Computed values

[GFN1-xTB (tight binding)] ordered Sn₀.₅SiGe₁.₅C (space group Pmm2) (remark: doubtful: the cell and its end members may not have kept one structure): ΔH_mix relative to SnSi₅C₂ (Pmm2) and SnGe₅C₂ (Pmm2) = -96.21 meV/atom